SnZnSe₂, 2D slab, bilayer, 0° twist, Se atop Zn by LDA (remark: doubtful) → IP 6.48 eV
MoSeTe, sheet, two layers, parallel, Te over Mo by HSE06@PBE (remark: doubtful) → IP 5.59 eV
MnBi₂Te₄, 2D slab, bilayer, 0° twist, Te over deeper-lying Te by r2SCAN+rVV10 → IP 4.71 eV
CaCl₂, 2D slab by optB88-vdW → IP 8.35 eV
ScSbTe₃, 2D slab, 2L, θ = 180°, Te atop Sb by HSE (remark: doubtful: the step to a band edge, which was taken from another method's bands, may not hold here) → IP 3.61 eV
Bi₂Se₂Te, 2D slab, 2L, θ = 180°, Se atop Te by LDA → IP 5.71 eV
SnS₂, 2D slab, 2L, θ = 180°, S atop S by HSE → IP 7.34 eV
BeSiCS, sheet by r²SCAN (remark: doubtful) → IP 5.01 eV
GeBrI, 2D slab by rev-vdW-DF2 (remark: doubtful) → IP 6.60 eV
Sb₂SeTe₂, 2D slab, bilayer, 0° twist, Se atop Sb by PBE+D3(BJ) (remark: doubtful) → IP 4.42 eV
BiSbSTe₂, 2D slab by HSE (remark: doubtful) → IP 5.40 eV
MoSe₂, 2D slab, 2L, θ = 180°, Se atop Se by HSE06@PBE → IP 5.44 eV
SnSe₂, 2D slab, bilayer, 0° twist, Se atop Sn by PBE+D3(BJ) → IP 5.93 eV
MoTe₂, 2D slab, 2L, θ = 180°, Te atop Mo by rev-vdW-DF2 → IP 5.04 eV
WSe₂, 2D slab by rev-vdW-DF2 → IP 5.32 eV
Bi2Te2Se, sheet by HSE → IP 5.75 eV